Computed values

crystal, symmetry, functional, remark, mixing enthalpy with respect to Pmm2 PbCd3Se2Te2 and Pmm2 PbCd3Se2S2 [meV atom⁻¹]
ordered PbCd3Se2Te1.5S0.5, "Fmm2, no. 42", HSE06, doubtful: the cell and its end members may not have kept one structure, -2.792
Pb2Cd6Se4TeS3, Fmm2, PBEsol, doubtful: the cell and its end members may not have kept one structure, 0.768
PbCd3Se2TeS, "Fmm2, no. 42", WC, doubtful: it includes the strain energy of another functional's geometry, -2.806